{"compound": "aluminium nitride", "system": "Zn–Ca complex (ZnAl–CaAl), charge +1, spin 3/2, about Cs symmetry, nucleus: Al with 4 N at 1.85 to 1.95 Å, 1.95 Å from the atom with the most spin, mean of 2 alike", "method": "HSE06", "remark": "a state with opposed spins is lower; the ground state is unsure; the isotropic part lacks core polarization", "isotropic hyperfine parameter a for ²⁷Al [MHz]": -7.26, "²⁷Al dipolar hyperfine coupling b (A_∥ = a_iso + 2b) [MHz]": 0.30}
{"compound": "α-aluminum(III) oxide", "system": "Si–Hf complex (SiAl–HfAl), charge +1, spin 1/2, about C3 symmetry, nucleus: Al with 6 O at 1.83 to 2.05 Å, 3.37 Å from the atom with the most spin, mean of 3 alike", "method": "PBEsol on HSE06 geometries", "remark": "this charge is never the stable one; the isotropic part lacks core polarization", "isotropic hyperfine parameter a for ²⁷Al [MHz]": 5.46, "²⁷Al dipolar hyperfine coupling b (A_∥ = a_iso + 2b) [MHz]": 0.52}